First-principles data

Calculations on the (101) surface of Rh2Co3 (I4/mmm) (5.1 Å film) with DFT-PBEsol yield a work function φ of 4.78 eV.

With DFT-PBEsol, we obtain for the (0001) surface of Ag2Al3 (R-3m) (10.8 Å film) a work function φ of 4.41 eV.

Calculations on the (100) surface of AuAsTe (C2/m) (17.2 Å film) with DFT-r2SCAN yield a work function φ of 4.46 eV.

Calculations on an iron substitutional on tantalum (Fe_Ta) in a sheet of HfTaS3Se (1 in 6) with r²SCAN+rVV10 (remark: doubtful) yield a work function φ of 5.29 eV.

Calculations on the (11-20) surface of ScZnIn (P63mc) (6.7 Å film) with DFT-PBEsol yield a work function φ of 4.35 eV.

Calculations on the (110) surface of TiRuPtAl (P4mm) (4.4 Å film) with DFT-PBEsol yield a work function φ of 4.70 eV.

With DFT-PBEsol, we obtain for the (110) surface of NbPdSi (Pnma) (6.5 Å film) a work function φ of 4.29 eV.

Calculations on the (10-10) surface of Sr6RhGa2 (P-62m) (15.3 Å film) with DFT-r2SCAN yield a work function φ of 2.42 eV.